DFT results

formula, case, functional, Zr Bader charge [e], atomic moment of zirconium by Hirshfeld analysis [Bohr magnetons], total magnetisation [Bohr magnetons], shortest zirconium–selenium distance [Å], shortest zirconium–molybdenum distance [Å]
"isolated Zr atom on defective free-standing ML 1H-MoSe2 (one V_Se, upper Se sublayer)", adsorbed from below, r2SCAN+rVV10, 1.27, 1.64, 4, 2.59, 3.24